DFT results

Calculations on the reaction PH3(g) → PH2* + H* (dissociative adsorption; PH2 goes to the In atom and H to the As atom) at a threefold atom at the trench's edge and the dimer atom that it bears (bare In and bare As) on clean InAs(001) with the β2(2×4) reconstruction (A = 2.96 nm² per surface cell) with r²SCAN+rVV10 yield a formed P-In bond length in the final state (FS) of 2.53 angstrom and a formed H-As bond length in the final state (FS) of 1.51 angstrom.